DFT results

Formula; Case; Method; Remark; Result
an isolated pair of neutral Xe and Lu atoms; lowest electronic state found, head-on collision, by centre-of-mass energy; scalar-relativistic Hartree-Fock; not checked against measurements; "minimum internuclear distance at a collision energy of 1000 eV 0.744 Å; minimum internuclear distance at a collision energy of 3000 eV 0.548 Å"
an isolated pair of neutral C and Pd atoms; lowest electronic state found, head-on collision, by centre-of-mass energy; scalar-relativistic PBE0; not checked against measurements; "minimum internuclear distance at a collision energy of 1 eV 1.329 Å; minimum internuclear distance at a collision energy of 3 eV 1.273 Å; minimum internuclear distance at a collision energy of 10 eV 1.155 Å; minimum internuclear distance at a collision energy of 30 eV 0.996 Å; minimum internuclear distance at a collision energy of 100 eV 0.797 Å; minimum internuclear distance at a collision energy of 300 eV 0.614 Å"
neutral Li atom interacting with a neutral Na atom in vacuum; lowest-energy state found, zero impact parameter, as a function of c.m. collision energy; scalar-relativistic PBE0; not checked against measurements; "minimum internuclear distance at a collision energy of 1 eV 1.761 Å; minimum internuclear distance at a collision energy of 3 eV 1.414 Å; minimum internuclear distance at a collision energy of 10 eV 1.045 Å; minimum internuclear distance at a collision energy of 30 eV 0.794 Å; minimum internuclear distance at a collision energy of 100 eV 0.552 Å; minimum internuclear distance at a collision energy of 300 eV 0.3318 Å"
an isolated pair of neutral Al and Te atoms; lowest electronic state found, head-on collision, by centre-of-mass energy; scalar-relativistic PBE0; not checked against measurements; "minimum internuclear distance at a collision energy of 1 eV 1.832 Å; minimum internuclear distance at a collision energy of 3 eV 1.753 Å; minimum internuclear distance at a collision energy of 10 eV 1.582 Å; minimum internuclear distance at a collision energy of 30 eV 1.338 Å; minimum internuclear distance at a collision energy of 100 eV 1.032 Å; minimum internuclear distance at a collision energy of 300 eV 0.790 Å"